Calculated properties

Q: What does BEEF-vdW give for wurtzite-stannite Cu$_2$HgGeS$_4$ [Pmn2$_1$] (+0.75% biaxial strain in the (010) plane)?
A: The calculated bandgap is 0.20 eV.
When unstrained Cu2HgGeS4 (high-temperature orthorhombic, Pmn21) is measured, the band gap is 1.6 eV.

Q: What does GGA-PBEsol give for PuCoC2 [Amm2] (+0.75% biaxial strain in the (001) plane)?
A: The electronic density of states near the Fermi level (within about 0.2 eV) is 1.781 states/eV per atom, the mean Fermi velocity ⟨v$_F$⟩ is 0.806 10⁵ m/s, the DOS spin polarization near E$_F$ is 87.17 %, the largest on-site spin moment is 4.354 μ_B, the strain energy is 1.085 meV atom⁻¹ and the average in-plane stress (tensile positive) is 1.946 GPa.

Task: estimate the PET-OMAD-S+D3(BJ) (machine-learned potential) result for P$_3$Cl$_{14}$Br [I4/m] (-1% uniaxial strain along [110]).
Answer: volume 23.9 A^3/atom

Q: What does r²SCAN give for KTlCdHfS$_4$ [I222]?
A: The average electron effective mass is 0.77 m_e.

Task: estimate the r²SCAN-L result for LiMgFeO3 [Imm2].
Answer: largest on-site spin moment 3.876 μ_B

Q: What does r²SCAN give for CaGa4O7 [C2/c]?
A: The calculated bandgap is 3.25 eV.

Task: estimate the GGA-PBEsol result for PtInSi [P4/nmm] (-0.75% uniaxial strain along [110]).
Answer: volume 18.5 A^3/atom

Q: What does mBEEF give for Mo$_2$Ni [I4/mcm] (on the lattice of Nb2Ni)?
A: The electronic density of states near the Fermi level (within about 0.2 eV) is 1.046 states/eV per atom.

Q: What does N12 give for RuIn$_3$ [P4$_2$/mnm] (remark: doubtful: the gap is so narrow that the bands may be inverted)?
A: The average electron effective mass is 0.73 m_e.

Q: What does DFT-LDA give for TaRuCoAl [Pmmm]?
A: The volume is 13.3 A^3/atom.

Q: What does vdW-DF2 give for BaCaRu$_2$O$_6$ [P3m1]?
A: The electronic density of states near the Fermi level (within about 0.2 eV) is 0.698 states/eV per atom.

Q: What does r²SCAN give for Nb$_2$WTa$_5$ [Imm2]?
A: The ρ is 14.93 g/cm³, the average nearest-neighbor distance is 2.818 Å, the lattice parameter a is 3.279 Å, the length of lattice vector b is 4.628 Å, the length of lattice vector c is 18.68 Å and the average Ta-site bond length (8 nearest neighbors) is 2.853 Å.